{"formula": "gaseous Co(NH2)(cod)", "case": "name: amido(1,5-cyclooctadiene)cobalt", "xc": "ωB97M-V//ωB97X-D3(BJ)", "remark": "not checked against measurements", "vertical ionization potential [eV]": 6.65, "ionization energy (adiabatic) [eV]": 5.92}
{"formula": "alpha-aluminum(III) oxide", "case": "Ga_Al-Si_Al associate, in the q = +1 charge state", "xc": "r2SCAN", "remark": "such values missed their lab check", "O 1s binding energy shift relative to defect-free bulk in the initial-state approximation (single atom 2.8 Å from the defect centre) [eV]": 0.91, "O 1s binding energy shift relative to defect-free bulk in the initial-state approximation (single atom 2.9 Å from the defect centre) [eV]": 0.65, "O 1s binding energy shift relative to defect-free bulk in the initial-state approximation (single atom 3.1 Å from the defect centre) [eV]": 0.88, "oxygen 1s initial-state core-level shift (CLS) in binding energy with respect to the pristine crystal, for the one atom with the lower value among 2 inequivalent types 3.6 Å from the center of the defect [eV]": 0.55, "initial-state O 1s core-level shift (CLS, binding-energy scale) from pristine bulk for one atom in the shell 3.6 Å from the defect center, higher in value of the shell's 2 site classes [eV]": 0.91}
{"formula": "α-cristobalite SiO2(101) surface with 4.9 single silanol groups/nm²", "case": "reaction O-SiCl3* + OH → O-SiCl2(OH)* + Cl (ligand's substitution by a radical; following O-H* + SiCl4 → O-SiCl3* + HCl; the grafted Si is bonded to one O of the surface), cell area 1.63 nm²", "xc": "r²SCAN+rVV10", "remark": "so low a frequency is only rough", "imaginary wavenumber of the transition state (lower limit) [cm^-1]": 134}
{"formula": "GaN/SiO2 heterostructure formed on the polar surfaces of GaN", "case": "N atom (bonded to 4 Ga at 1.96 to 2.00 Å; 2.9 Å from the defect's centre; 1.6 Å into the GaN from the interface at the Ga face (0001) of GaN) at an N vacancy (charge -1; 3.9 Å into the GaN from the interface at the Ga face (0001) of GaN) in a stack", "xc": "HSE06 ΔSCF", "remark": "atoms' shifts narrowly missed their lab check; one small model of the interface", "N 1s CLS vs. the mean BE in the defect-free GaN interior [eV]": -0.60}
{"formula": "rutile GeO2 (P42/mnm) with Zr on 6.25% of the Ge sites (2.2×10²¹ cm⁻³)", "case": "periodic array of neutral dopants, at the undoped r2SCAN lattice, no spin-orbit coupling", "xc": "r2SCAN", "remark": "not checked against measurements", "number of delocalized host-band carriers per dopant atom": 0.00}
{"formula": "amorphous Ga-Zn oxide (Ga:Zn = 1:5)", "case": "O atom (bonded to 4 Zn at 1.96 to 2.02 Å), defect-free, quenched sample 7", "xc": "r2SCAN", "remark": "such values missed their lab check; a learned potential made the glass", "¹⁷O QCC (C_Q) [MHz]": -2.48, "electric-field-gradient (EFG) asymmetry η": 0.19}
{"formula": "first-formed intermediate in the aqueous reaction of H3PO4 with the Sc2O3 model cluster ScF2(H2O)-OSc(OH)2(H2O) that cleaves the scandium–oxygen bond", "case": "3 further explicit waters, etchant at 1 mol/L, a path on which the metal first binds the new group; at this point: with the bond whole and a new group other than water on the metal", "xc": "B3LYP-D4/C-PCM", "distance between the central Sc and the leaving O [Å]": 2.101}
{"formula": "GaSb (F-43m) with S on 1.56% of the Sb sites (2.7×10²⁰ cm⁻³)", "case": "periodic array of neutral dopants, at the undoped r2SCAN+rVV10 lattice, no spin-orbit coupling", "xc": "TASK on r²SCAN geometries", "remark": "not checked against measurements", "conduction valley offset ΔEL from the band edge (undoped host) [eV]": 0.217, "energy of the conduction-band valley 0.81 of the way from the zone centre to X in the undoped crystal, measured from the conduction-band edge [eV]": 0.670}
{"formula": "gaseous GeCl3(NSi2H6)", "case": "name: trichloro(disilylamino)germane", "xc": "binary-encounter-Bethe (BEB) theory on G0W0 levels//ωB97X-D3(BJ)", "remark": "not checked against measurements", "electron energy at the ionization cross section maximum [eV]": 67}
{"formula": "aqueous-phase reaction of two molecules of HF with the low-k SiCOH model cluster Si(OH)F2–CH3 that breaks the Si–C bond", "case": "associative alternative to the most favorable pathway found, 1 M etchant as a preformed complex, 3 added explicit waters", "xc": "ωB97M-V/C-PCM//B3LYP-D4", "remark": "this method missed its lab check", "effective activation Gibbs energy at 25 °C (maximum rise above the lowest preceding minimum, reactants included) [kJ mol⁻¹]": 153.6}
{"formula": "reaction HfCpCl3* → HfCl3* + (Cp)* on Si-terminated HfSi(210) (axes b < c < a)", "xc": "RPBE//rev-vdW-DF2", "remark": "this method puts whole depositions too far uphill", "reaction energy with each species adsorbed separately [eV]": -0.31}
{"formula": "SiC (carborundum)", "sg": "F-43m", "case": "pure shear stress on the (001) plane in the [100] direction", "xc": "r2SCAN", "elastic strain energy per atom at a shear strain of 21% [meV/atom]": 353.5, "elastic strain energy per atom at a shear strain of 24.5% [meV/atom]": 470.6, "elastic strain energy per atom at a shear strain of 28% [meV/atom]": 598.9, "elastic strain energy per atom at a shear strain of 31.5% [meV/atom]": 740.5, "elastic strain energy per atom at a shear strain of 35% [meV/atom]": 900.2, "elastic strain energy per atom at a shear strain of 35.9% [meV/atom]": 966.3}
{"formula": "gas-phase ligand exchange between Sn(C2H5)2(CH3)2 and Zn(C2H5)2 to form Sn(C2H5)3(CH3) and Zn(C2H5)(CH3)", "xc": "PW6B95-D3(BJ)//ωB97X-D3(BJ)", "remark": "not checked against measurements", "H(products) − H(reactants) at 298 K [kJ mol⁻¹]": -8.0}
{"formula": "2H-aluminium nitride", "case": "Sc_Al-V_N associate, charge 0, spin 1/2, about Cs symmetry, nucleus: N with 4 Al at 1.87 to 1.89 Å, 3.62 Å from the atom with the most spin, mean of 2 alike", "xc": "HSE06", "¹⁴N Fermi contact hyperfine constant [MHz]": 19.9, "¹⁴N anisotropic hyperfine constant b (A∥ = a + 2b) [MHz]": 2.33, "CQ(¹⁴N) [MHz]": -0.16, "EFG asymmetry (Vxx − Vyy)/Vzz": 0.59, "N↑ − N↓ in the atom's Voronoi cell [electrons]": 0.053, "net s-electron spin within the atom's projector augmented-wave sphere [electrons]": 0.007}
{"formula": "BiSbTe3", "sg": "P2/m", "case": "Cr_i, alloy with ordered site occupancies, growth conditions best suited to forming the defect, μ_Cr − μ_Cr(elemental) = -0.82 eV", "xc": "r²SCAN+rVV10 with HSE06 band edges", "remark": "an unsure finite-size correction; a lower state may be missing; not checked against measurements", "formation energy in the +2 charge state with the Fermi level at the valence band maximum [eV]": 0.79, "formation energy in the +1 charge state with the Fermi level at the valence band maximum [eV]": 1.02, "formation energy with the Fermi level at midgap [eV]": 1.33}
{"formula": "amorphous In-Ga-O with In:Ga = 3:1", "case": "H atom (neighbours In at 1.84 Å (which has 5 O), In at 2.31 Å (6 O); nearest O at 2.32 and 2.36 Å) at interstitial H (charge -1; as H on metal; nearest metals In at 1.8 Å, In at 2.3 Å, Ga at 2.4 Å, Ga at 2.6 Å and Ga at 2.9 Å)", "xc": "HSE06 on r²SCAN geometries", "remark": "such values missed their lab check, which had only other elements; a learned potential made the glass; it may ionize in a larger cell; usually not the lowest form at this charge", "²H quadrupole coupling C_Q (eQV_zz/h) [MHz]": 0.041, "electric-field-gradient (EFG) asymmetry η": 0.41}